Calculated properties

LAK on r2SCAN geometries gives an O atom (bonded to 1 In and 3 Zn at 1.89 to 2.14 Å) in amorphous In-Zn oxide (In:Zn = 1:3) (defect-free, quenched sample 1) (remark: such values missed their lab check; a learned potential made the glass) a quadrupole coupling C_Q of ¹⁷O of 1.86 MHz. HSE06 on r2SCAN geometries predicts that an O atom (bonded to 3 In; 3.35 Å from the defect) at interstitial H (charge -1; as H on metal; nearest metals In at 1.7 Å, Zn at 3.0 Å, Ga at 3.2 Å, Zn at 3.4 Å and Zn at 3.5 Å) in amorphous InGaZnO4 generated with a cooling rate of 270 K/ps (remark: such values missed their lab check; a learned potential made the glass; usually not the lowest form at this charge) has a quadrupole coupling C_Q of ¹⁷O of 5.58 MHz. LAK on r2SCAN geometries gives an O atom (neighbours In at 2.05 Å (which has 4 O), In at 2.07 Å (4 O), In at 2.14 Å (6 O); 2.45 Å from the defect) at an O vacancy holding one H (charge +1; as H on metal; the missing O was bonded to 2 In and 2 Zn; nearest metals In at 2.1 Å, Zn at 2.2 Å, Zn at 2.6 Å, In at 2.6 Å and Zn at 3.3 Å) in amorphous In-Zn-O with In:Zn = 2:1 (remark: such values missed their lab check; a learned potential made the glass) a quadrupole coupling C_Q of ¹⁷O of 4.19 MHz and a field-gradient asymmetry η of 0.28. r²SCAN predicts that an O atom (bonded to 3 In; 2.83 Å from the defect) at interstitial H (charge -1; as a hydroxyl; nearest metals Zn at 2.4 Å, Zn at 2.5 Å, In at 2.5 Å, In at 2.6 Å and In at 2.7 Å) in amorphous In-Zn-O with In:Zn = 1:1 (remark: such values missed their lab check; a learned potential made the glass; it may ionize in a larger cell; metals trap two of the electrons, and in HSE06 such forms are almost never as stable as charge +1; includes a lasting rearrangement of the glass) has a quadrupole coupling C_Q of ¹⁷O of 4.59 MHz and a field-gradient asymmetry η of 0.35. LAK on r2SCAN geometries predicts that an O atom (bonded to 2 In, 1 Ga and 1 Zn at 2.05 to 2.23 Å) in amorphous In-Ga-Zn oxide (In:Ga:Zn = 4:1:1) (defect-free, quenched sample 4) (remark: such values missed their lab check; a learned potential made the glass) has a quadrupole coupling C_Q of ¹⁷O of 1.57 MHz. LAK on r2SCAN geometries gives an O atom (neighbours Ga at 1.88 Å (which has 4 O), Zn at 1.96 Å (4 O), In at 2.16 Å (4 O), Zn at 2.28 Å (4 O); 2.61 Å from the defect) at an O vacancy holding one H (charge +1; as H on metal; the missing O was bonded to 1 In, 1 Ga and 1 Zn; nearest metals Ga at 1.6 Å, In at 2.1 Å, Zn at 2.4 Å, Zn at 3.2 Å and Zn at 3.3 Å) in amorphous oxide with a metal composition of In:Ga:Zn = 1:1:2 (remark: such values missed their lab check; a learned potential made the glass) a quadrupole coupling C_Q of ¹⁷O of -2.87 MHz and a field-gradient asymmetry η of 0.71. r²SCAN predicts that an O atom (bonded to 2 In and 1 Ga; 2.66 Å from the defect) at an O vacancy holding two H (charge 0; as two H on metals; the missing O was bonded to 2 In, 1 Ga and 1 Zn; nearest metals In at 1.6 Å, Ga at 1.8 Å, Zn at 2.7 Å, In at 3.3 Å and Ga at 3.8 Å) in amorphous In-Ga-Zn oxide (In:Ga:Zn = 1:3:2) (remark: such values missed their lab check; a learned potential made the glass; the structure isn't a minimum in HSE06; includes a lasting rearrangement of the glass) has a quadrupole coupling C_Q of ¹⁷O of 5.13 MHz and a field-gradient asymmetry η of 0.36. r²SCAN gives an O atom (bonded to 3 Ga; to 4 Ga without the defect; 2.79 Å from the defect) at interstitial H (charge +1; as a hydroxyl; nearest metals Ga at 2.5 Å, Ga at 2.7 Å, Ga at 2.8 Å, Ga at 2.8 Å and Ga at 2.8 Å) in amorphous Ga2O3 (remark: such values missed their lab check; a learned potential made the glass; the sign means little, as η is near 1) a quadrupole coupling C_Q of ¹⁷O of 4.07 MHz and a field-gradient asymmetry η of 0.98.